ordered In0.4Al0.6As0.8Sb0.2 (Imm2, No. 44), using the Ga2Al3As4Sb cell parameters | revPBE0 | calculated band gap Eg 2.29 eV
Cr3Hf2Ta3C8 (P2/m), +3% uniaxial strain along [001] | PBEsol | unit-cell edge length a 5.337 Å | lattice constant b 3.095 Å | length of lattice vector c 10.31 Å | calculated density 11.42 g cm⁻³ | mean NN distance 2.141 Å | shortest center-to-vertex distance in the Ta coordination polyhedron 2.193 Å
Si2Te (Cmcm) | r2SCAN | DOS within ~0.2 eV of EF 0.082 states/eV per atom
ordered BeSn0.5Ge0.5Sb2 (I-4, No. 82) | r2SCANh | calculated band gap Eg 0.60 eV
V2MgO4 (I41/amd, No. 141), at 2.5 GPa | SCAN | net magnetization 0.00 μ_B/atom
RhCo2Fe (Pmm2, No. 25) | PBEsol+DMFT (remark: not the ground state) | largest lasting magnetic moment of any d shell in the paramagnetic regime 1.772 μB | largest instantaneous d-electron local moment 2.398 μB | quasiparticle mass enhancement 2.592
YGeSi (Cmcm, No. 63) | HSE06 | compression modulus 82 GPa
Zr2TiC2 (Immm, No. 71), +3% biaxial strain parallel to (001), zero out-of-plane strain | PET-OMat-S (machine-learned potential) | E(ε) − E(0) 29.33 meV/atom | average in-plane stress (tensile positive) 10.02 GPa
CoNi2Ga (P4/mmm) | AM05 | DOS within ~0.2 eV of EF 1.094 states/eV per atom | average band velocity magnitude at EF 2.083 10⁵ m/s | DOS spin polarization near EF -67.80 % | largest local spin magnetic moment μ_spin 1.191 μB
AgHgPS4 (I-4), on the lattice of NaHgPS4 | r2SCAN | electron effective mass m* 0.23 m_0
TiTa2SiC4 (P3m1, No. 156), +2% biaxial strain parallel to (10-10), zero out-of-plane strain | MACE-MPA-0 (machine-learned potential) | E(ε) − E(0) 11.49 meV/atom | average in-plane stress (tensile positive) 6.860 GPa
AuCdF5 (P-1, No. 2) | PBEsol | directionally averaged hole effective mass (harmonic mean) 1.967 m_0